Calculated properties

Within r²SCAN, Li2AgBi in F-43m is found to have a compression modulus of 44 GPa.
Within r²SCAN, PtCuZn4 in C2/m is found to have a compression modulus of 139 GPa.
Within r²SCAN, Zr2CuAuGa2 in P3m1 is found to have a compression modulus of 134 GPa.
BaMg3Pt2 in C2/m was studied in r²SCAN, where its compression modulus equals 59 GPa.
Within r²SCAN, Ti3Zn2Al2 in Cmmm is found to have a compression modulus of 118 GPa.
Within r²SCAN, CaAu4Cd2 in I4/mmm is found to have a compression modulus of 95 GPa.
Rh2TaIn in I4/mmm was studied in r²SCAN, where its compression modulus equals 222 GPa.
CaLa14Mg in P4/mmm was studied in r²SCAN, where its compression modulus equals 21 GPa.